Computed values

[r2SCAN+rVV10] TiN(100) (clean surface), Mo(CO)6 adsorbed on a full inhibitor layer of 2,2,6,6-tetramethyl-3,5-heptanedione (enol) (bound by Hthd → C11H19O2* + ½ H2; 1.7 per nm²), less one molecule per cell,, 1.78 nm² surface unit cell (remark: its electronic state is in doubt): d_min(O_molecule–Ti_surface) = 2.12 Å, d_min(C_molecule–Ti_surface) = 2.12 Å, height of the precursor's Mo relative to the undisturbed layer's topmost non-H atom = -2.0 Å, Q_Bader(adsorbate) = -1.42 e